Simulation summary

DFT (PBEsol) gives ZrN (Fm-3m) (in shear on (110) along [001], other stresses relaxed) a true shear stress (at 21% shear strain) of 29.2 GPa, a true shear stress (at 24.5% shear strain) of 34.3 GPa, a true shear stress (at 28% shear strain) of 39.2 GPa and a true shear stress (at 31.5% shear strain) of 43.5 GPa.
RPBE gives an ordered alloy with O on 1 of 16 Ge sites in Ge (Fd-3m, no. 227) (uncharged Imm2 Ge15O, (111)[11-2] slip system, all stresses but the applied shear relaxed) (remark: the cell distorts with no load, and only one orientation of that was followed) a true shear stress (at 21% shear strain) of 3.50 GPa, a true shear stress (at 24.5% shear strain) of 3.55 GPa, a true shear stress (at 28% shear strain) of 3.50 GPa and a true shear stress (at 31.5% shear strain) of 3.29 GPa.
DFT (PBEsol) gives CuAl2 (I4/mcm) (C16 structure, in shear on (011) along [11-1], other stresses relaxed) a true shear stress (at 21% shear strain) of 8.35 GPa, a true shear stress (at 22.8% shear strain) of 8.47 GPa, a true shear stress (at 24.5% shear strain) of 8.36 GPa, a true shear stress (at 25.4% shear strain) of 8.12 GPa, a true shear stress (at 26.2% shear strain) of 7.81 GPa and a true shear stress (at 28% shear strain) of 6.97 GPa.
DFT (r2SCAN) predicts that Ni3Al (Pm-3m) (L12 structure, in shear on (111) along [1-10], other stresses relaxed) has a true shear stress (at 15.8% shear strain) of 6.72 GPa and a true shear stress (at 17.5% shear strain) of 6.30 GPa.
RPBE gives Ru2Al3 (I4/mmm, no. 139) (Os2Al3 prototype, fully relaxed shear in the (110)[1-10] slip system) a true shear stress (at 17.5% shear strain) of 13.2 GPa, a true shear stress (at 18.4% shear strain) of 13.0 GPa, a true shear stress (at 19.2% shear strain) of 12.6 GPa and a true shear stress (at 21% shear strain) of 11.7 GPa.
RPBE gives Si3N4 (P31c, no. 159) (α-Si3N4-type, shear system (0001)[11-20], remaining stresses relaxed to zero) (remark: the indices depend on the axes' setting, which may be turned 180° about c from the usual one) a true shear stress (at 1.4% shear strain) of 1.73 GPa, a true shear stress (at 3.5% shear strain) of 4.32 GPa, a true shear stress (at 7% shear strain) of 8.64 GPa, a true shear stress (at 10.5% shear strain) of 12.9 GPa, a true shear stress (at 14% shear strain) of 17.2 GPa and a true shear stress (at 17.5% shear strain) of 21.5 GPa.
DFT (r2SCAN) predicts that AuSn (P63/mmc) (NiAs-type structure, in shear on (10-10) along [-12-10], other stresses relaxed) (remark: past the first instability in r2SCAN) has a true shear stress (at 31.5% shear strain) of 3.24 GPa, a true shear stress (at 33.2% shear strain) of 3.18 GPa and a true shear stress (at 35% shear strain) of 2.98 GPa.
DFT (PBEsol) gives PtAl2 (Fm-3m) (fluorite-type structure, under a constant hydrostatic tension of 2 GPa, in shear on (001) along [110], other stresses relaxed, stress and strain counted from the hydrostatic state) (remark: past the first instability in r2SCAN) a true shear stress (at 14% shear strain) of 5.95 GPa, a true shear stress (at 17.5% shear strain) of 6.90 GPa, a true shear stress (at 21% shear strain) of 7.48 GPa, a true shear stress (at 24.5% shear strain) of 8.14 GPa, a true shear stress (at 28% shear strain) of 8.85 GPa and a true shear stress (at 31.5% shear strain) of 9.55 GPa.